First-principles data

Ta2TeSe8 (#97)
functional: r2SCAN+rVV10
electronic density of states at the Fermi level N(E_F): 0.085 per eV per atom

CrMnFe14 (Cmmm)
functional: r²SCAN
electronic density of states at the Fermi level N(E_F): 0.68 per eV per atom

LaNiAu (#14)
functional: r²SCAN
electronic density of states at the Fermi level N(E_F): 0.59 per eV per atom

Yb2Pt (#62)
functional: r²SCAN
electronic density of states at the Fermi level N(E_F): 0.68 per eV per atom